According to PBEsol, Ti at the coincidence interface of Ru(0001) with O-terminated α-quartz SiO2(0001) (one solute atom per 0.82 nm², matched at 13:4 surface cells, rotated by 13.9°, SiO2 strained by -0.9% and -0.9%) (remark: not checked against measurements; an idealized interface, with no sites tried inside the SiO2) has a solute segregation energy to the lowest-energy site from a substitutional site in bulk Ru (negative if bound) of -2.95 eV.